{"formula": "HfO2", "sg": "P42/nmc", "case": "Ni on Hf's site", "xc": "r2SCAN", "distance from the Ni atom to its nearest neighbour, O (charge +6) [Å]": 1.82, "displacement of the Ni atom from the lattice site (charge +6) [Å]": 0.53, "distance from the Ni atom to its nearest neighbour, O (charge +5) [Å]": 1.82, "displacement of the Ni atom from the lattice site (charge +5) [Å]": 0.51, "distance from the Ni atom to its nearest neighbour, O (charge +4) [Å]": 1.80, "displacement of the Ni atom from the lattice site (charge +4) [Å]": 0.43}